the cubic GeTe(100)/rhombohedral KHoS2(10-14) heterojunction was studied in r2SCAN+rVV10 with HSE06 band edges (remark: 4f levels left out), where its ΔE_v (GeTe relative to KHoS2) equals 2.24 eV and its ΔE_c (GeTe relative to KHoS2) equals -0.66 eV. the cubic CdS(110)/tetragonal ZrO2(100) heterojunction was studied in r2SCAN+rVV10 with HSE06 band edges, where its ΔE_v (CdS relative to ZrO2) equals 1.66 eV and its ΔE_c (CdS relative to ZrO2) equals -1.92 eV. I41/amd Sn(100) on P63/mmc Co(0001) was studied in r2SCAN+rVV10, where its W_sep equals 2.50 J m-2, its minimum interfacial distance equals 2.53 Å and its ΔΦ (Sn relative to Co) equals -0.93 eV. Within r2SCAN+rVV10, Au(001) on Bi2O3(010) (bismite structure) (remark: this method failed a lab check: a work of adhesion's change between two substrates) is found to have a W_sep of 0.68 J m-2, an adhesion work (no more than twice the surface energy of the metal) of 0.68 J m-2 and a θ_c of 121 °. the LaInO3/BaZrO3 heterojunction, (001) orientation, at the in-plane lattice constant of BaZrO3 was studied in a dielectric-dependent hybrid + SOC (remark: this method failed a lab check: barrier for electrons), where its ΔE_c (BaZrO3 relative to LaInO3) equals 0.236 eV. Within r2SCAN+rVV10, orthorhombic InPO4(010) on top of orthorhombic Ca2SiO4(100) is found to have a W_sep of 1.30 J m-2, a minimum interfacial distance of 2.21 Å and an interface dipole of 2.42 eV. Within r2SCAN+rVV10, Aea2 Si2CN4(100) on P4/mmm TiAl(101) (remark: this method missed its lab check) is found to have a film's out-of-plane static permittivity of 5.12. BeCo on top of diamond(110) was studied in r2SCAN with HSE06 band edges (remark: this method failed its lab check), where its Schottky barrier to the conduction band equals 4.26 eV and its Schottky barrier to the valence band equals 1.04 eV.